Simulation summary

DFT-r2SCAN gives TaPb2SiGe4 (P-42m) (remark: doubtful: the cell and its end members may not have kept one structure) a mixing enthalpy with respect to P-43m Pb<sub>3</sub>SiGe<sub>4</sub> and P-43m Ta<sub>3</sub>SiGe<sub>4</sub> of 18.52 meV atom⁻¹.